hydrogen occupying interstitial sites at the (110) twin boundary of MnP-structured NiSi, solute coverage of 1.47 nm⁻²
functional: RPBE
remark: not checked against measurements
lowest segregation energy relative to the same kind of site in bulk NiSi (negative if bound): -0.06 eV